Calculated properties

DFT-r2SCAN gives a (0001)-oriented SrLa2Ga6 surface (P6/mmm) a surface energy per unit area of 1.28 J m⁻². DFT-r2SCAN gives a (20-1)-oriented rubidium zinc phosphate surface (P2_1) a surface energy per unit area of 0.53 J m⁻². DFT-r2SCAN gives a (301)-oriented AgPN2 surface (I-42d) (remark: may be polar) a surface energy per unit area of 1.71 J m⁻². DFT-r2SCAN predicts that a (11-20)-oriented LiRuO3 surface (R3c) has a surface energy per unit area of 1.30 J m⁻². DFT-r2SCAN predicts that a (10-12)-oriented chromium aluminum carbide MAX phase surface (P6_3/mmc) has a surface energy per unit area of 2.07 J m⁻². DFT-r2SCAN predicts that the (301) surface of Hf2ZrGe2 (P4/mbm) has a surface energy per unit area of 2.03 J m⁻². r2SCAN+rVV10 gives a (100)-oriented Pd21Ge8 surface (I4_1/a) a surface energy per unit area of 1.76 J m⁻². DFT-r2SCAN predicts that a (100)-oriented K2AgP surface (Cmcm) has a surface energy per unit area of 0.32 J m⁻². DFT-r2SCAN gives the (102) surface of TcCoGe4 (I4/mcm) (no spin) a surface energy per unit area of 0.93 J m⁻². r2SCAN+rVV10 gives a (13-2)-oriented phosphorus pentaselenide surface (P2_1/c) a surface energy per unit area of 0.18 J m⁻². DFT-r2SCAN gives the (001) surface of Ruddlesden-Popper Ba2ZrO4 (I4/mmm) a surface energy per unit area of 0.60 J m⁻². DFT-r2SCAN predicts that a (11-1)-oriented CuNpS2 surface (P2_1/c) has a surface energy per unit area of 0.55 J m⁻². DFT-r2SCAN predicts that the (110) surface of YAG (Y3Al5O12) (Ia-3d) has a surface energy per unit area of 2.24 J m⁻². DFT-r2SCAN gives a (100)-oriented zinc-blende SnGe surface a surface energy per unit area of 0.84 J m⁻². r2SCAN+rVV10 gives a (310)-oriented zircon-type lutetium orthovanadate surface a surface energy per unit area of 1.03 J m⁻². DFT-r2SCAN gives a (010)-oriented Gd2B4O9 surface (P-1) a surface energy per unit area of 0.93 J m⁻². DFT-r2SCAN predicts that a (101)-oriented BaPd2InSn surface (P4/nmm) (remark: perhaps lowered by a distortion) has a surface energy per unit area of 0.80 J m⁻². DFT-r2SCAN predicts that a (311)-oriented C15 YRh2 surface has a surface energy per unit area of 1.91 J m⁻². DFT-r2SCAN predicts that a (210)-oriented Ca6TiO8 surface (Fm-3m) has a surface energy per unit area of 1.22 J m⁻². r2SCAN+rVV10 gives the (0001) surface of KSnAs (P63mc) a surface energy per unit area of 0.53 J m⁻². DFT-r2SCAN predicts that a (001)-oriented MgTiN2 surface (I4_1/amd) has a surface energy per unit area of 1.31 J m⁻². r2SCAN+rVV10 gives a (11-20)-oriented NaGeSbTe3 surface (P3m1) a surface energy per unit area of 0.46 J m⁻². DFT-r2SCAN predicts that a (001)-oriented TaMn3Pd12 surface (P4/mmm) has a surface energy per unit area of 1.64 J m⁻². DFT-r2SCAN predicts that the (210) surface of Nb8Os (I4/mmm) has a surface energy per unit area of 2.66 J m⁻².